Simulation summary

| Compound | Symmetry | Case | Method | Remark | Resistivity times mean free path, ρλ (along c) [10⁻¹⁶ Ω m²] |
|---|---|---|---|---|---|
| Zr-Li-Ag compound ZrLiAg | P4/nmm, no. 129 | - | PBEsol | - | 18.40 |
| Ta-W-V compound Ta$_4$WV | P4/mmm, no. 123 | - | r2SCAN | - | 12.27 |
| CaRu3B2 | P6/mmm | - | r2SCAN | - | 4.529 |
| Ta-Ni-Al compound TaNi$_3$Al$_2$ | P4/mmm, no. 123 | - | PBEsol | - | 11.74 |
| Ta2V3Ge | R-3m | - | r2SCAN | - | 13.61 |
| CaZr2Ag2 | I4/mmm | - | r2SCAN | - | 17.05 |
| Zr2S | P63/mmc | - | PBEsol | - | 21.15 |
| Ti-Pt-Au compound TiPtAu$_2$ | P4/mmm, no. 123 | - | PBEsol | doubtful: two programs disagree under PBEsol | 14.15 |
| BaMgGa | P4/nmm | - | r2SCAN | - | 231.1 |
| LaCu$_2$AsP | I4mm, no. 107 | same cell size and shape as LaRu$_2$AsP | PBEsol | - | 9.982 |
| YScPt | P4/nmm | - | r2SCAN | - | 11.73 |
| Hf$_2$ZrC$_2$N | I4mm, no. 107 | - | r2SCAN | - | 14.90 |
| Mg-Zr-Ag compound MgZr$_4$Ag | P4/mmm, no. 123 | same cell size and shape as MgZr$_4$Cu | PBEsol | - | 20.00 |
| SrMgZn2Ge2 | P-3m1 | - | r2SCAN | - | 182.4 |
| Ag-Pt compound AgPt | P4/mmm, no. 123 | SL with (m, n) = (1, 1) | r2SCAN | - | 17.97 |
| Pd-Pt-Al compound PdPt$_2$Al$_3$ | P4/mmm, no. 123 | same cell size and shape as PdNi$_2$Al$_3$ | r2SCAN | - | 10.40 |
| ordered Ba$_{0.2}$Sr$_{0.8}$ | R$\bar{3}$m, no. 166 | - | AM05 | - | 33.80 |
| ScNiGe (scandium nickel germanide) | P6$_3$mc, no. 186 | - | PBEsol | - | 6.391 |
| Ta4BN | I-4m2 | - | r2SCAN | - | 29.87 |
| La-Au compound LaAu$_5$ | P4/mmm, no. 123 | - | r2SCAN | - | 14.59 |
| Sr-Cu-Al compound Sr$_2$CuAl | R3m, no. 160 | - | r2SCAN | - | 25.78 |
| Sr-Mg-In-Zn compound SrMg$_2$InZn | I4mm, no. 107 | same cell size and shape as SrMg$_2$InSn | PBEsol | - | 12.01 |
| Ir-Ni-Sn compound IrNiSn$_4$ | P4/mmm, no. 123 | same cell size and shape as CoNiSn$_4$ | PBEsol | - | 19.77 |
| BaIrTe | P-6m2 | - | LDA (VWN) | - | 67.09 |